| formula | symmetry | system | method | remark | ²⁷Al CQ [MHz] | net unpaired spin inside the atomic Voronoi polyhedron [electrons] |
|---|---|---|---|---|---|---|
| α-Al2O3 | R-3c, No. 167 | interstitial O (O(i)), charge -1, spin 1/2, about C2 symmetry, nucleus: Al with 6 O at 1.86 to 2.03 Å, 2.48 Å from the atom with the most spin, mean of 2 alike | PBEsol on HSE06 geometries | this charge is never the stable one | 5.22 | 0.003 |
| wurtzite AlN | P63mc | O on N's site next to a vacancy of Al, charge +1, spin 3/2, about Cs symmetry, nucleus: Al with 4 N at 1.88 to 1.90 Å, 1.9 Å from the atom with the most spin, mean of 2 alike | PBEsol on HSE06 geometries | a state with opposed spins is lower; the ground state is unsure | 3.93 | 0.003 |